r²SCAN run on Rb2SrCaAs2 [P-4m2] finished: lattice constant a = 5.300 Å, lattice constant c = 7.980 Å
GGA-PBEsol run on zinc metatitanate (010) [P-1], 9.7 Å film finished: surface energy = 0.59 J/m²
GGA-PBEsol run on FePt2Pd2Ni3 intermetallic [P2/m] finished: density of states within about 0.4 eV of the Fermi level = 1.231 states/eV per atom, spin polarisation near the Fermi level = -49.59 %, shear modulus (Hill average) = 96.54 GPa, Young's modulus (Hill average) = 253.7 GPa, largest spin moment on one atom = 3.077 μB, Poisson's ratio (Hill average) = 0.314
HSE run on cobalt distannide [I4/mcm], substitutional iron impurity at the cobalt site (FeCo), 1 in 8 finished: density of states within about 0.4 eV of the Fermi level = 0.312 states/eV per atom
HSE run on silver zinc gallium selenide (AgZn2GaSe4) [Pm], substitutional germanium impurity at the gallium site (GeGa), 1 in 4 (remark: doubtful: the moment doesn't fit the electron count, so bands are partly filled on this k-mesh) finished: computed widest gap near the Fermi level = 0.742 eV, computed gap between filled and empty levels = 0.000 eV, net spin moment of the cell = 0.750 μB, largest spin moment on one atom = 0.131 μB
r²SCAN run on tantalum carbide [P63/mmc], neutral carbon vacancy (VC), 36-atom cell finished: density of states within about 0.4 eV of the Fermi level = 0.413 states/eV per atom
DFT-LDA run on tantalum tungsten selenide (TaWSe4) [P-6m2], neutral fluorine interstitial (F(i)), 24-atom cell finished: density of states within about 0.4 eV of the Fermi level = 0.226 states/eV per atom
GGA-PBEsol run on SrNiAl2 intermetallic [Cmcm] finished: energy of formation = -0.42 eV per atom